DFT results

Within PBEsol, NbCrAlC (11-20) [P-6m2, hexagonal] (6.0 Å film) is found to have a mean distance to the nearest neighbour of 2.146 Å, a distance between the film's outermost nuclei of 4.474 Å and a shortest distance between two atoms of 1.896 Å.
MgLu (11-20) [P-6m2, hexagonal] (4.9 Å film) was studied in PBEsol, where its mean distance to the nearest neighbour equals 3.202 Å, its distance between the film's outermost nuclei equals 3.246 Å and its shortest distance between two atoms equals 3.161 Å.
Within PBE+D3(BJ), a two-dimensional (2D) nanosheet of Ga₂TeSe [P6₃mc, hexagonal] (2 layers) is found to have a mean distance to the nearest neighbour of 2.518 Å, a height between the outermost atoms of 13.09 Å and a mean spacing of the layers of 8.175 Å.
Within rev-vdW-DF2, a two-dimensional (2D) nanosheet of FeNi₂Br₆ [C2/m, monoclinic] (1 layer) is found to have a mean distance to the nearest neighbour of 2.545 Å, a height between the outermost atoms of 2.987 Å, a lattice constant a of 3.649 Å and a lattice constant b of 19.04 Å.